First-principles data

DFT-r2SCAN run on RaGaGeH (P3m1) (remark: with a line 93% as strong at 1235 cm⁻¹) finished: frequency of the strongest infrared line = 856 cm⁻¹